Simulation summary

GGA-PBEsol gives Sr2AgAuBi2 [P-4m2] a S-wave velocity of the polycrystalline material of 1.575 km/s and a Debye temperature derived from elastic moduli of 170.0 K.